Calculations on tantalum diffusion via vacancies in trigonal Ni2Al3 (space group P-3m1, #164) (Ni sublattice, paired with V_Ni, rich limits at the elemental references or the onset of spontaneous vacancy formation, other compounds not considered) with r2SCAN (remark: this method missed its lab check; may not be converged with the cell's size; an upper bound; diffusion in real samples may be far faster) yield an activation energy of diffusion with equilibrium vacancies (Ni-rich) of 3.04 eV and an activation energy of diffusion with equilibrium vacancies (Al-rich) of 1.44 eV. Calculations on antimony diffusion via vacancies in cubic ScAl (space group Pm-3m, #221) (Al sublattice, paired with V_Al, rich limits at the elemental references or the onset of spontaneous vacancy formation, other compounds not considered) with optB86b-vdW on r2SCAN geometries (remark: the same calculation in r2SCAN missed its lab check; the whole cell distorts, so it may depend on the cell's size; an upper bound; diffusion in real samples may be far faster) yield an activation energy of diffusion with equilibrium vacancies (Sc-rich) of 2.59 eV and an activation energy of diffusion with equilibrium vacancies (Al-rich) of 3.54 eV.